Calculated properties

CH₃-capped (101) facet of SiO₂ in the α-cristobalite phase with 4.9 Si–CH₃ bonds per nm², C atom (in C4F6; bonded to 2 F and C, and to C of the surface) of reacted hexafluorobutadiene (turned into C5H3F6 (with CH3 from the slab, on Si)), coverage 0.61 per nm² / r2SCAN+rVV10 (remark: other products may be lower) / shortest C–F bond length 1.37 angstrom / max. C-F bond distance 1.38 angstrom / internuclear distance of the carbon-carbon bond 1.54 angstrom / distance from C to the surface C atom it is bonded to 1.50 angstrom / Δz above the uppermost heavy atom of the adsorbate-free surface 0.6 angstrom